First-principles data

transition-state theory on r²SCAN+rVV10 predicts that a single Bi adatom at a close-packed step of Al(100) (remark: this method missed its lab check on barriers; the prefactor is assumed, and may be tenfold off) has an exchange rate per path for step descent at 25 °C of 1.2e-06 s⁻¹, an exchange rate per path for step descent at 100 °C of 0.0050 s⁻¹, an exchange rate per path for step descent at 250 °C of 69 s⁻¹ and an exchange rate per path for step descent at 400 °C of 14000 s⁻¹.

transition-state theory on r²SCAN+rVV10 gives a single tungsten adatom at a close-packed step of Pt(100) (remark: this method missed its lab check on barriers; the adatom is metastable, as it's lower once it enters or rearranges the surface; the program warned about an electronic state; the prefactor is assumed, and may be tenfold off; only a scale, as the barrier is under 3 kT) an exchange rate per path for step descent at 400 °C of 2e+11 s⁻¹.

transition-state theory on RPBE with PBEsol's prefactor gives a single Bi adatom at a type-A step edge (square microfacet) of Rh(111) (remark: the same calculation in r2SCAN+rVV10 missed its lab check on barriers; the prefactor is assumed, and may be tenfold off) an exchange rate per path for step descent at 25 °C of 1.8 s⁻¹, an exchange rate per path for step descent at 100 °C of 440 s⁻¹, an exchange rate per path for step descent at 250 °C of 230000 s⁻¹ and an exchange rate per path for step descent at 400 °C of 7.4e+06 s⁻¹.

transition-state theory on RPBE with r²SCAN+rVV10's prefactor gives a single Fe adatom at an A step (with a square microfacet) of Au(111) (remark: the same calculation in r2SCAN+rVV10 missed its lab check on barriers; the adatom is metastable, as it's lower once it enters or rearranges the surface; the prefactor is assumed, and may be tenfold off; only a scale, as the barrier is under 3 kT) an exchange rate per path for step descent at 25 °C of 1.8e+12 s⁻¹, an exchange rate per path for step descent at 100 °C of 1.9e+12 s⁻¹, an exchange rate per path for step descent at 250 °C of 1.9e+12 s⁻¹ and an exchange rate per path for step descent at 400 °C of 2e+12 s⁻¹.